Simulation summary

crystal	symmetry	theory	volume per atom [Å^3/atom]
La₃NiCu₃	#12	r2SCAN meta-GGA	22.7